Simulation summary

We ran rev-vdW-DF2//PBE0-D3(BJ) on the gas-phase reaction cyclo[C(CH2CH3)(SiI3)CHCHCHCH] → cyclo[CHCHCHCHCI(CH2CH3)] + SiI2 (remark: not checked against measurements) and found that its reaction enthalpy at 298 K is 239.0 kJ/mol. When the gas-phase reaction Rh(acac)3 → Rh(acac)2(CH3) + CH3C(O)CHCO (acac: acetylacetonate) is calculated with ωB97M(2)//PBE0-D3(BJ) (remark: not checked against measurements), the reaction enthalpy at 298 K is 205.2 kJ/mol. When the gas-phase reaction Zr(NEt2)(OMe)3 → Zr(NHEt)(OMe)3 + C2H4 is calculated with ωB97M-V//PBE0-D3(BJ) (remark: not checked against measurements), the reaction enthalpy at 298 K is 78.1 kJ/mol, the Gibbs energy of reaction at 298 K and 1 bar is 29 kJ/mol, the Gibbs energy of reaction at 500 K and 1 bar is -5 kJ/mol and the Gibbs energy of reaction at 700 K and 1 bar is -39 kJ/mol. When the gas-phase reaction CH4 → CH3 + H is calculated with PBE0-D3(BJ), the reaction enthalpy at 298 K is 426.1 kJ/mol and the reaction entropy at 298 K and 1 bar is 123 J/(mol K). When the gas-phase reaction Ir(EtCp)(cod) + H2 → IrH(cod) + EtCpH (cod: 1,5-cyclooctadiene) is calculated with ωB97M-V//PBE0-D3(BJ) (remark: not checked against measurements), the reaction enthalpy at 298 K is 247.5 kJ/mol, the Gibbs energy of reaction at 298 K and 1 bar is 222 kJ/mol, the Gibbs energy of reaction at 500 K and 1 bar is 203 kJ/mol and the Gibbs energy of reaction at 700 K and 1 bar is 186 kJ/mol. We ran optB88-vdW//PBE0-D3(BJ) on the gas-phase reaction AlH2(CH3) → AlH(CH3) + H (remark: not checked against measurements) and found that its reaction enthalpy at 298 K is 345.7 kJ/mol. When the gas-phase reaction HCl + Si(OCH3)(OSiH3)3 → CH3OH + SiCl(OSiH3)3 (second reactant: a molecular model of a methoxy group; surface modeled: silica) is calculated with CCSD(T)//ωB97X-D3(BJ) (remark: not checked against measurements), the reaction enthalpy at 298 K is 22.0 kJ/mol. When the gas-phase ligand exchange WCl6 + SiH2I2 → WCl5I + SiH2ClI is calculated with PW6B95-D3(BJ)//ωB97X-D3(BJ) (remark: not checked against measurements), the reaction enthalpy at 298 K is -7.2 kJ/mol. When the gas-phase ligand-exchange reaction SiH₂Cl₂ + SiH₂I₂ → SiHCl₂I + SiH₃I is calculated with PW6B95-D3(BJ)//ωB97X-D3(BJ) (remark: not checked against measurements), the reaction enthalpy at 298 K is 1.6 kJ/mol. When the gas-phase reaction HCl + Si(NH2)4 → NH3 + SiCl(NH2)3 (second reactant: a molecular model of an amino group; surface modeled: silicon nitride) is calculated with ωB97M-V//ωB97X-D3(BJ) (remark: not checked against measurements), the reaction enthalpy at 298 K is -41.0 kJ/mol, the Gibbs energy of reaction at 100 °C and 1 bar is -50.1 kJ/mol, the Gibbs energy of reaction at 200 °C and 1 bar is -52.3 kJ/mol, the Gibbs energy of reaction at 300 °C and 1 bar is -54.3 kJ/mol and the Gibbs energy of reaction at 400 °C and 1 bar is -56.2 kJ/mol. When the gas-phase reaction Ta(NEt2)5 + NH3 → Ta(NH2)(NEt2)4 + HNEt2 is calculated with PBE0-D3(BJ) (remark: not checked against measurements), the reaction enthalpy at 298 K is -8.7 kJ/mol and the reaction entropy at 298 K and 1 bar is 58 J/(mol K). We ran r2SCAN-D4//ωB97X-D3(BJ) on the gas-phase reaction HfI4 + cyclo[NHSiH2NHSiH2] → Hf(cyclo[NSiH2NHSiH2])I3 + HI (second reactant: a molecular model of a silazane ring of two Si; surface modeled: silicon nitride) (remark: not checked against measurements; a structure keeps a stray imaginary mode) and found that its reaction enthalpy at 298 K is 26.0 kJ/mol.